Computed values

BaCaOTe (P63mc) by LC-ωPBE → computed band gap 7.61 eV
MgPbCdSnTe₄ (P2/m) by SCAN → computed band gap 0.00 eV
NbPt2 (Immm), on the lattice of NbCo2 by DFT (PBEsol) → computed band gap 0.00 eV
Sn₂Ge₃SeTe₄ (R3m), -2.4% equibiaxial strain in (112̄0), other strain components zero by revPBE0+SOC → computed band gap 0.57 eV
K3Na3Sb2AsH3 (R3) by SOGGA → computed band gap 0.68 eV
InGa₃Al₂P₆ (indium gallium aluminum phosphide) (Cm) by HSE06 hybrid DFT → computed band gap 2.15 eV
InSnSb (indium tin antimonide) (F4̄3m), lattice parameters set to AgSnSb values by HSE06 hybrid DFT → computed band gap 0.00 eV
RbNa₂H₃ (rubidium sodium hydride) (Immm), uniaxial strain ε = +1.5% along [001] by HSE06 hybrid DFT → computed band gap 4.05 eV
In₂AlGaAs₂Sb₂ (Pm), lattice parameters set to In₂AlGaP₂Sb₂ values by DFT-LDA (remark: doubtful: the gap is so narrow that the bands may be crossed or inverted) → computed band gap 0.10 eV
CoGaGe (cobalt gallium germanide) (F4̄3m) by HSE06 hybrid DFT → computed band gap 0.00 eV
VTaMoRu (P4mm) by DFT-LDA → computed band gap 0.00 eV
intermetallic Cu₁₀InSn (C2/m), under biaxial strain of -0.8% in the (010) plane by HSE06 hybrid DFT → computed band gap 0.00 eV